First-principles data

r2SCAN+rVV10 gives a surface O atom (bonded to 3 Ir, and to Al of the adsorbate; 0.1 Å above the adsorbate-free surface's top heavy atom) beside intact adsorbed AlEt3 on Ir(111) slab with a p(2×2) array of O adatoms in threefold fcc positions (¼ monolayer) (coverage 0.98 × 10¹⁴ cm⁻²) (remark: at best metastable, as a reacted form is lower) a d_O-Ir of 2.10 Å and a surface–adsorbate O–Al bond length of 1.86 Å.